Calculated properties

polar orthorhombic (Pca21) HfO2 with La on 6.25% of the cation sites and Nb on 6.25% of the cation sites, clamped to the polar phase's (001) plane at -2% biaxial strain, in its own lowest orientation, one quasi-random Hf28La2Nb2O64 cell | r2SCAN+rVV10 | effective coordination number of La: 6.8 | average first-shell bond length of La: 2.363 Å | effective coordination number of Hf: 6.7 | average first-shell bond length of Hf: 2.131 Å | effective coordination number of Nb: 6.3 | average first-shell bond length of Nb: 2.041 Å